Computed values

| Formula | Space group | Method | Result | expt. |
|---|---|---|---|---|
| cubic Zr₂C | Fd3̄m, no. 227 | r2SCAN | crystal density 6.16 g/cm3; energy relative to competing phases -3 meV atom⁻¹; atomization energy per atom 7.07 eV/atom; Fermi-level density of states 0.29 per eV per atom | - |
| Mg1 O32 Pt7 S8 | P1̄, no. 2 | r2SCAN | crystal density 5.15 g/cm3; energy relative to competing phases 44 meV atom⁻¹; atomization energy per atom 4.34 eV/atom | - |
| NbMoSe4 | Pmmn | r²SCAN+rVV10 | crystal density 6.50 g/cm3; energy relative to competing phases 16 meV atom⁻¹; atomization energy per atom 4.80 eV/atom | - |
| Ni-Os compound NiOs | P4/mmm, no. 123 | r2SCAN | crystal density 16.78 g/cm3; energy relative to competing phases 240 meV atom⁻¹; atomization energy per atom 6.15 eV/atom; Fermi-level density of states 0.82 per eV per atom | - |
| Er2CoGe6 | Cmce | r²SCAN+rVV10 | crystal density 8.37 g/cm3; energy relative to competing phases -29 meV atom⁻¹; Fermi-level density of states 0.31 per eV per atom | - |
| mercury zinc sulfide Hg₃ZnS₄ | P4̄3m, no. 215 | r²SCAN+rVV10 | crystal density 6.92 g/cm3; energy relative to competing phases 42 meV atom⁻¹; atomization energy per atom 2.41 eV/atom | - |
| Al1 Na1 O8 S2 | C2/m, no. 12 | r²SCAN+rVV10 | crystal density 2.97 g/cm3; energy relative to competing phases -8 meV atom⁻¹; atomization energy per atom 4.88 eV/atom | density = 2.85 g/cm³ (monoclinic) |
| barium chromium rhenium oxide BaCrReO₆ | P312, no. 149 | r²SCAN+U | crystal density 5.94 g/cm3; energy relative to competing phases 41 meV atom⁻¹ | - |
| Dy-Pd-Zn compound DyPdZn | P6̄2m, no. 189 | r2SCAN | crystal density 9.61 g/cm3; energy relative to competing phases 12 meV atom⁻¹; Fermi-level density of states 0.67 per eV per atom | - |
| Bi2 Br1 O4 Pr1 | P4/mmm, no. 123 | HSE06 | crystal density 7.97 g/cm3; energy relative to competing phases -61 meV atom⁻¹ | - |
| AlGe | F-43m | r2SCAN | crystal density 3.44 g/cm3; energy relative to competing phases 264 meV atom⁻¹; atomization energy per atom 3.47 eV/atom; Fermi-level density of states 0.64 per eV per atom | - |
| hafnium tantalum carbide HfTaC₂ | I4₁/amd, no. 141 | r2SCAN | crystal density 13.59 g/cm3; energy relative to competing phases 15 meV atom⁻¹; atomization energy per atom 8.30 eV/atom; Fermi-level density of states 0.26 per eV per atom | Ta0.5Hf0.5C (alloy, rock salt, Fm-3m): density = 13.6 g/cm³ (X-ray diffraction) |